Zn₂SnGeN₄ [Pc], temperature: 300, mass of: Ge, mass: 118.7 by Boltzmann equation in the hybrid HSE06, with Ge's mass set to 118.7 -> average lattice thermal conductivity at 300 K from the Boltzmann transport equation (HSE06, mass of one element changed) 47.27 W m⁻¹ K⁻¹, largest eigenvalue of the κ_l tensor at 300 K (Peierls–Boltzmann equation, HSE06, mass of one species rescaled) 51.06 W m⁻¹ K⁻¹, smallest principal value of the HSE06 BTE lattice thermal conductivity tensor at 300 K with the mass of one element artificially altered 44.94 W m⁻¹ K⁻¹, ratio of maximum to minimum directional lattice thermal conductivity at 300 K from the Boltzmann transport equation with HSE06 and a modified atomic mass for one element 1.14, isotopically pure κ_lat at 300 K (orientational average, phonon BTE, HSE06, mass substitution on one element) 52.90 W m⁻¹ K⁻¹, mean relative phonon linewidth at 300 K (BTE, HSE06, one element's mass changed) 0.52 %